DFT results

BaSrAsI [#160], gap: G0W0, wavelength: 450, thickness: 500; G0W0 from r2SCAN; calculated target G0W0 bandgap for the scissors-shifted spectrum 2.59 eV
Li4ZrTiO6 [C2], gap: G0W0, wavelength: 589, thickness: 500; G0W0 from r2SCAN; calculated target G0W0 bandgap for the scissors-shifted spectrum 5.23 eV